Calculated properties

Formula & Space group & Case & Method & Remark & Result \\
\hline
anatase TiO2 with 2 Y for Ti and 2 interstitial Li in 8 formula units & - & lowest arrangement found, stress-free & r2SCAN+rVV10 & this method missed its lab check; the anatase cell is partly reconstructed; these methods wrongly put other TiO2 phases below rutile & total energy with respect to the rutile phase -49.1 meV per formula unit \\
TiRuSi & Pnma & r2SCAN structure, axes b < a < c & r2SCAN + SOC & - & Sharvin conductance per unit area through the (111) plane 0.124 ×10¹⁵ S/m² \\